Computed values

- baddeleyite-type hafnium(IV) oxide, pair made of substitutional strontium on the hafnium site and substitutional tantalum on the hafnium site (Sr(Hf)–Ta(Hf)), charge 0, spin 1/2, about C1 symmetry, nucleus: Hf with 7 O at 1.97 to 2.41 Å, 2.09 Å from the atom with the most spin: HSE06 (remark: the isotropic part lacks core polarization) A_iso(¹⁷⁷Hf) -24.0 MHz, ¹⁷⁷Hf dipolar HFC A_dip (A∥ = A_iso + 2A_dip) -1.00 MHz
- Si–C bond cleavage by HF in the low-k organosilicate cluster model Si(OH)₃-CH₃ in aqueous solution, 1 extra explicit H2O, 1 M etchant, associative mechanism: ωB97M-V/SMD//B3LYP-D4 (remark: this method missed its lab check; the change with temperature is unreliable) ΔG‡ at 80 °C (maximum rise in G from the reactants or any prior minimum) 171.7 kJ mol⁻¹, log10 of the per-bond transition state theory rate in s⁻¹ at 80 °C in 1 M etchant -12.5
- amorphous InZnO_x (In/Zn = 5/1), metal atom (of those within 4 Å) whose 1s level changes most at interstitial H (charge +1): LAK on r2SCAN geometries (remark: such values missed their lab check, which had only other elements; a learned potential made the glass; some sites include a lasting rearrangement of the glass) absolute value of C_Q(¹¹⁵In), averaged over 21 In-occupied sites 210 MHz, minimum magnitude of the ¹¹⁵In quadrupolar coupling constant C_Q over 21 In sites 70 MHz, largest ¹¹⁵In NMR quadrupolar coupling magnitude C_Q among 21 sites where the atom in question is indium 323 MHz, 1σ spread in the magnitude of C_Q(¹¹⁵In) across 21 In sites 79 MHz, 3-site mean of the magnitude of C_Q = eQV_zz/h for In-115 bound to 4 O 228 MHz, 11-site mean of the magnitude of C_Q = eQV_zz/h for In-115 bound to 5 O 252 MHz
- monoclinic gallium sesquioxide, pair made of substitutional calcium on the gallium site and substitutional chlorine on the oxygen site (Ca(Ga)–Cl(O)), charge +1, spin 1/2, on the O site with 3 Ga at a mean 1.91 Å and the Ga site with 6 O at a mean 2.00 Å, about C1 symmetry, nucleus: Ca with 5 O at 2.11 to 2.36 Å and 1 Cl at 2.55 Å, part of the defect, 2.36 Å from the atom with the most spin: r2SCAN on HSE06 geometries ∫(ρ↑ − ρ↓) dV over the atom's Voronoi cell -0.004 electrons
- wurtzite AlN in P63mc, Ge on Al's site next to Ge on Al's site, charge 0, atom: N with 1 Ge at 1.81 Å and 3 Al at 1.85 to 2.00 Å, 1.8 Å from the defect: r2SCAN ΔSCF (remark: such values missed their lab check) binding-energy shift of the N 1s photoemission peak from its position in the defect-free material -0.74 eV, initial-state N 1s binding-energy shift with respect to the pristine crystal -0.49 eV, final-state term of the N 1s CLS (referenced to the defect-free bulk) -0.25 eV
- amorphous InGaO_x (In/Ga = 1/2), O atom (bonded to 3 Ga; 2.86 Å from the defect) at an O vacancy (charge +2; the missing O was bonded to 2 Ga; nearest metals Ga at 2.2 Å, Ga at 2.7 Å, Ga at 2.9 Å, In at 3.4 Å and In at 3.5 Å): r2SCAN (remark: not checked against measurements; a learned potential made the glass; without the cell's charged background, about 0.2 eV higher per unit of positive charge; with the core hole its sign may differ) initial-state contribution to the O 1s binding energy shift from the average over O atoms in the defect-free film 0.58 eV, initial-state contribution to the O 1s binding energy shift, referenced to the same atom with no defect present 0.43 eV
- otherwise H-passivated 4H-SiC(0001) surface with bilayer-high steps, reaction SiH3* + H* → SiH2* + H2(g) (elimination from an adsorbed fragment; the group's H leaves with the other site's H) at an atom of a step's edge and a top atom bonded to it (C-SiH3 and Si-H), 2.62 nm² simulation cell: RPBE//r2SCAN+rVV10 (remark: not checked against measurements) Ea (relative to the path's starting point) 2.92 eV, reverse activation energy from the adsorbed products 1.41 eV
- diffusion of the interstitial H along the (103)[010] symmetric tilt grain boundary in C11b WSi2: PBEsol (remark: not checked against measurements) migration barrier along [010] 0.25 eV, migration barrier along [3̄01] 0.79 eV, lowest activation energy for migration along the boundary minus that in the bulk -0.12 eV, migration barrier in the easiest direction minus the bulk's, plus the segregation energy -0.27 eV